Computed values

α-quartz silicon(IV) oxide (P3$_{2}$21), (Sn$_{Si}$–C$_{O}$) defect complex, charge -1, spin 1/2, about C1 symmetry, nucleus: O with 2 Si at 1.60 to 1.61 Å, 2.86 Å from the atom with the most spin by HSE06 -> ¹⁷O A-tensor eigenvalue of smallest magnitude -5.08 MHz, ¹⁷O principal hyperfine coupling constant (middle by magnitude) -5.12 MHz, largest-magnitude principal value of the ¹⁷O hyperfine tensor -10.2 MHz, core-polarization contribution to the ¹⁷O isotropic hyperfine coupling constant 1.03 MHz
monoclinic hafnium(IV) oxide, W$_{Hf}$ center, charge 0, spin 1, about C1 symmetry, nucleus: O with 1 W at 2.13 Å and 3 Hf at 2.14 to 2.25 Å, 2.13 Å from the atom with the most spin by HSE06 -> ¹⁷O A-tensor eigenvalue of smallest magnitude 0.41 MHz, ¹⁷O principal hyperfine coupling constant (middle by magnitude) 4.23 MHz, largest-magnitude principal value of the ¹⁷O hyperfine tensor -5.53 MHz, core-polarization contribution to the ¹⁷O isotropic hyperfine coupling constant 1.30 MHz